crystal	space group	theory	remark	formation energy [eV/atom]
Bi3Ir4AsS4	R3	HSE06	-	-0.46
AuAgCs2F6	I4/mmm	OFR2	doubtful: it includes the strain energy of another functional's geometry	-1.81
Zn4HgMgTe6	P3m1	PBEsol	-	-0.40
Hg2CdS3	Cc	PBEsol	-	-0.36